DFT results

Sm$_2$Ce$_5$O$_{13}$ (No. 160) by r2SCAN, of the electrons alone, at long wavelengths -> real part of the refractive index 2.449, linear birefringence 0.070
ReVO$_6$ (No. 146) by r2SCAN, of the electrons alone, at long wavelengths -> real part of the refractive index 2.443, linear birefringence 0.275
WKCsO$_4$ (No. 63) by r2SCAN, of the electrons alone, at long wavelengths -> real part of the refractive index 1.586, linear birefringence 0.009
In$_2$Ba$_3$N$_4$ (No. 52) by r2SCAN, of the electrons alone, at long wavelengths -> real part of the refractive index 2.591, linear birefringence 0.149
AgRbO (No. 139) by r2SCAN, of the electrons alone, at long wavelengths -> real part of the refractive index 1.886, linear birefringence 0.212
KSbS$_2$ (No. 15) by r2SCAN, of the electrons alone -> real part of the refractive index 2.252
BeGeO$_3$ (No. 9) by r2SCAN, of the electrons alone -> real part of the refractive index 1.700, linear birefringence 0.029
Sc$_2$KF$_7$ (No. 65) by r2SCAN, of the electrons alone -> real part of the refractive index 1.514, linear birefringence 0.032
ThBaO$_3$ (No. 74) by r2SCAN, of the electrons alone, at long wavelengths -> real part of the refractive index 2.000, linear birefringence 0.027
GaLiK$_2$F$_6$ (No. 123) by r2SCAN, of the electrons alone, at long wavelengths -> real part of the refractive index 1.450, linear birefringence 0.000
ordered Hf$_{0.5}$Zr$_{0.5}$O$_2$ (No. 119) by r2SCAN, of the electrons alone, at long wavelengths -> real part of the refractive index 1.999, linear birefringence 0.027
K2Ca3Si3O10 (C2/c) by r2SCAN, of the electrons alone, at long wavelengths -> real part of the refractive index 1.680, linear birefringence 0.006
Li2GeSe3 (Cmc21) by r2SCAN, of the electrons alone -> real part of the refractive index 2.270, linear birefringence 0.158
MgKCl$_3$ (No. 127) by r2SCAN, of the electrons alone, at long wavelengths -> real part of the refractive index 1.634, linear birefringence 0.003
SrRe2O8 (P-3) by r2SCAN, of the electrons alone, at long wavelengths -> real part of the refractive index 1.583, linear birefringence 0.015
NaIO$_2$F$_2$ (No. 63) by r2SCAN, of the electrons alone, at long wavelengths -> real part of the refractive index 1.613, linear birefringence 0.276
WMo4As2Se8 (Imm2) by r2SCAN, of the electrons alone, at long wavelengths -> real part of the refractive index 3.494, linear birefringence 1.443
RbNa$_2$O$_2$H (No. 107) by r2SCAN, of the electrons alone, at long wavelengths -> real part of the refractive index 1.667, linear birefringence 0.046
Al$_2$Ga$_3$Sc$_3$O$_{12}$ (No. 230) by PBEsol, of the electrons alone, at long wavelengths -> real part of the refractive index 2.081, linear birefringence 0.000
ordered Sn$_{0.5}$Ge$_{0.5}$S (No. 160) by r2SCAN, of the electrons alone, at long wavelengths -> real part of the refractive index 2.643, linear birefringence 0.566
YP$_2$O$_6$F (No. 24) by r2SCAN, of the electrons alone, at long wavelengths -> real part of the refractive index 1.593, linear birefringence 0.053
LaKSiS$_4$ (No. 4) by r2SCAN, of the electrons alone, at long wavelengths -> real part of the refractive index 2.064, linear birefringence 0.260
HgBC$_4$N$_4$ (No. 148) by r2SCAN, of the electrons alone, at long wavelengths -> real part of the refractive index 1.352, linear birefringence 0.090
CsNbB2O6 (Pmn21) by r2SCAN, of the electrons alone, at long wavelengths -> real part of the refractive index 1.798, linear birefringence 0.075